compound, space group, functional, lowest optical phonon at the zone centre (negative if imaginary) [cm⁻¹]
MgZrRuGa, F-43m, PBEsol, 119.2
ZrWSi, Ima2, MACE-MPA-0 (machine-learned potential), 75.82
Hf1 N2 Zr1, #123, PET-OMAD-S (machine-learned potential), 171.7
Al5 As2 P3, #44, PET-OMat-S (machine-learned potential), 80.88
In4NP2As, R3m, PBEsol, 35.84
Fe6 Mn1, #12, MEAM (force field), 100.0
Ni3Sb4, C2/m, PET-OMat-S (machine-learned potential), 81.06
Hf3 N6 Ti1 Zr2, #12, PBEsol, 132.2
Cd2 Se4 Te1 Zn3, #44, Stillinger-Weber (force field), 49.53
Ga2AlAs2Sb, I-4m2, PET-OMat-S+D3(BJ) (machine-learned potential), 56.62
MnFePdNi, P4mm, PBEsol, 119.1
Cd1 Mg2 S5 Zn2, #160, PBEsol, 37.80